PBEsol ΔSCF on r2SCAN+rVV10 geometries run on clean Ir(111), surface Ir atom (bonded to 9 Ir, and to Ge of the adsorbate; 0.1 Å above the adsorbate-free surface's top heavy atom) beside the adsorbed product of the step GeH4 → GeH3* + H*, adsorbed at a surface density of 0.98 × 10¹⁴ per cm² (remark: its lab check passed, but had no case like this; the product may have lower forms) finished: core-level Ir 4f7/2 binding energy (from the Fermi level, calibrated to one measured line) = 60.41 eV, core-level Ir 4f7/2 binding-energy shift (relative to the substrate's own line) = -0.40 eV